First-principles data

monoclinic MoPtS3Se [Pm, monoclinic], 2D slab, number of layers: 2; optB88-vdW (remark: doubtful); CBM depth below vacuum: 5.6 eV
NaAuTe [P63/mmc], (11-20) surface, 4.7 Å film; PBE; CBM depth below vacuum: 3.0 eV
rhombohedral CrBr3, 2D slab, number of layers: 1; PBE; CBM depth below vacuum: 4.6 eV
(100) rutile SnO2 surface [P4_2/mnm, tetragonal], film thickness 7.2 Å; HSE06@PBE; CBM depth below vacuum: 6.3 eV; vs observed: SnO2 (P42/mnm): electron affinity = 4.8 eV